First-principles data

Formula  Symmetry  System  Method  Remark  Result
3C-SiC  F-43m  interstitial H, net spin 1 μB at charge 0 and 0 μB at charge -1, in a metastable form at charge 0  HSE06 + one-dimensional multiphonon theory  one charge is never the lowest (negative U); other routes probably dominate; such values missed their lab check badly, and real capture can be far faster  direct multiphonon-emission cross section for valence-band hole capture at 300 K, q = -1 7.1e-21 cm²; direct multiphonon-emission cross section for valence-band hole capture at 150 K, q = -1 1.2e-20 cm²; direct multiphonon-emission cross section for valence-band hole capture at 450 K, q = -1 6.3e-21 cm²; hole capture coefficient C_p at 300 K by direct multiphonon capture, initial charge state -1 6.3e-14 cm³/s; E_a of the hole-capture cross-section σ_p(T) around 300 K (initial charge state q = -1) -0.01 eV
Si  -  Si_i-Ge_Si, net magnetization 1 μB (q = +1), 0 μB (q = 0), metastable geometry for q = +1  r2SCAN + one-dimensional multiphonon theory with HSE06 coupling  it has rearranged away from the named sites; one charge is never the lowest (negative U); one vibration describes it poorly; such values missed their lab check badly, and real capture can be far faster  direct multiphonon-emission cross section for valence-band hole capture at 300 K, q = 0 1e-14 cm²
tetragonal SrTiO3  #140  Cu_Ti, total magnetic moment 2 μB for q = -1 and 1 μB for q = -2  HISS + one-dimensional multiphonon theory with HSE06 coupling  the carrier changes its orbital on the way; depends on the cell's size; may include a distortion of the host itself; other routes probably dominate; such values missed their lab check badly, and real capture can be far faster  direct multiphonon-emission cross section for valence-band hole capture at 300 K, q = -2 3.6e-15 cm²
AlN  -  H_i-O_N, total magnetic moment 1 μB for q = +1 and 0 μB for q = 0  HISS + one-dimensional multiphonon theory with HSE06 coupling  one charge is never the lowest (negative U); other routes probably dominate; such values missed their lab check badly, and real capture can be far faster  electron capture cross-section σ_n at 300 K via direct multiphonon emission, defect charge q = +1 before capture 4.8e-23 cm²
bixbyite In2O3  -  V_In-Zn_In, 6-fold O-coordinated In site (mean distance 2.18 Å) and 6-fold O-coordinated In site (mean distance 2.19 Å), total magnetic moment 4 μB for q = +2 and 3 μB for q = +1  HISS + one-dimensional multiphonon theory with HSE06 coupling  the same atoms are lower as another defect; the spin is unsure; from an extrapolated curve; other routes probably dominate; such values missed their lab check badly, and real capture can be far faster  electron capture cross-section σ_n at 300 K via direct multiphonon emission, defect charge q = +2 before capture 1.7e-18 cm²
monoclinic HfO2  -  H_i-W_Hf, total magnetic moment 1 μB for q = 0 and 2 μB for q = -1  r2SCAN + one-dimensional multiphonon theory with HSE06 coupling  from an extrapolated curve; other routes probably dominate; such values missed their lab check badly, and real capture can be far faster  electron capture cross-section σ_n at 300 K via direct multiphonon emission, defect charge q = 0 before capture 3.7e-18 cm²
GaN  -  Ca_Ga-B_Ga, total magnetic moment 1 μB for q = 0 and 0 μB for q = -1  HSE06 + one-dimensional multiphonon theory  such values missed their lab check badly, and real capture can be far faster  electron capture cross-section σ_n at 300 K via direct multiphonon emission, defect charge q = 0 before capture 3.1e-22 cm²; electron capture cross-section σ_n at 150 K via direct multiphonon emission, defect charge q = 0 before capture 4e-23 cm²; electron capture cross-section σ_n at 450 K via direct multiphonon emission, defect charge q = 0 before capture 2.7e-21 cm²; direct multiphonon electron capture coefficient at 300 K for the defect in charge state 0 8.1e-15 cm³/s; apparent activation energy for thermally activated electron capture, from σ_n(T) near 300 K, capture at charge 0 0.12 eV
wurtzite ZnO  P63mc  Ga on Zn's site next to a vacancy of Zn, net spin 1 μB at charge 0 and 0 μB at charge -1  r2SCAN + one-dimensional multiphonon theory with HSE06 coupling  from an extrapolated curve; near or past the s-wave limit, so it only shows fast capture; depends on where the coupling is taken; such values missed their lab check badly, and real capture can be far faster  direct multiphonon-emission cross section for valence-band hole capture at 300 K, q = -1 2.1e-13 cm²